[HSE06] H₄Hg₂N₂BrCl [Pmm2, no. 25], -1.2% isotropic strain within the (001) plane: calculated band gap = 3.5 eV
[HSEsol] FeNiCu2 [I-4m2], on the lattice of FePtCu2: calculated band gap = 0.0 eV
[vdW-DF-cx] Ti₅Pt₃Ni₂Ge₅ [C2, no. 5], pressurized to 5 GPa: calculated band gap = 0.7 eV
[r2SCAN] Hf₃SnO₈ [P4̄m2, no. 115]: calculated band gap = 3.3 eV